PBEsol ΔSCF on r2SCAN+rVV10 geometries gives a Cl atom (bonded to 3 Co of the surface) of adsorbed atomic Cl on bare Co(0001) surface (surface coverage 1.19 nm⁻²) (remark: not checked against measurements) a core-level Cl 2p3/2 binding-energy shift (relative to Cl bonded to H in gaseous HCl, after adding the adsorbate-free surface's work function) of -3.52 eV.

r2SCAN ΔSCF on r2SCAN+rVV10 geometries predicts that a Cl atom (bonded to Ta; Cl-Ta 2.27 Å) of intact adsorbed TaCl5 on clean (010)-oriented NiSi surface (Pnma convention, b shorter than a and c) (surface coverage 0.89 nm⁻²) (remark: not checked against measurements; the thin slab distorts; the surface is metastable, as it has a lower form; at best metastable, as a reacted form is lower) has a core-level Cl 2p3/2 binding-energy shift (relative to Cl bonded to Ta in gaseous TaCl5, a mean over 5 such atoms, after adding the adsorbate-free surface's work function) of -2.30 eV, an initial-state part of the Cl 2p3/2 shift (relative to Cl bonded to Ta in gaseous TaCl5, a mean over 5 such atoms, after adding the adsorbate-free surface's work function) of -0.03 eV and a final-state (screening) part of the Cl 2p3/2 shift (relative to Cl bonded to Ta in gaseous TaCl5, a mean over 5 such atoms, after adding the adsorbate-free surface's work function) of -2.27 eV.

RPBE ΔSCF on r2SCAN+rVV10 geometries predicts that a Cl atom (in Cl4Nb; bonded to Nb, and to Rh of the surface; one of 3 alike) of reacted NbCl5 (split into Cl4Nb (on Rh) and Cl (on Rh)) on bare Rh(111) surface (surface coverage 1.01 nm⁻²) (remark: not checked against measurements; other products may be lower) has a core-level Cl 2p3/2 binding-energy shift (relative to Cl bonded to Nb in gaseous NbCl5, a mean over 5 such atoms, after adding the adsorbate-free surface's work function) of -2.25 eV.

r2SCAN ΔSCF on r2SCAN+rVV10 geometries gives a Cl atom (bonded to Ti of the surface) of reacted SiHCl3 (split into Cl2HSi (on O and Ti) and Cl (on Ti)) on TiO2(101) (anatase, clean surface) (surface coverage 0.86 nm⁻²) (remark: not checked against measurements; other products may be lower) a core-level Cl 2p3/2 binding-energy shift (relative to Cl bonded to Si in gaseous SiHCl3) of -3.39 eV, an initial-state part of the Cl 2p3/2 shift (relative to Cl bonded to Si in gaseous SiHCl3) of -1.34 eV and a final-state (screening) part of the Cl 2p3/2 shift (relative to Cl bonded to Si in gaseous SiHCl3) of -2.05 eV.